First-principles data

We ran r²SCAN+D3(BJ) on ZrBr₂Cl in Amm2, No. 38 and found that its formation energy is -1.9 eV per atom. When LaFeIrSn₂ in I4̄m2, No. 119 is calculated with MACE-MPA-0 (machine-learned potential) (remark: not the ground state), the formation energy is -0.3 eV per atom.